DFT results

Formula; Case; Theory; Remark; Classical electron capture barrier at charge -1 from the configuration coordinate diagram [eV]
3C-silicon carbide; zinc incorporated on the silicon sublattice, total magnetic moment 1 μB for q = -1 and 0 μB for q = -2; DFT (r2SCAN); such barriers missed their lab check, and real ones can be far lower; 0.08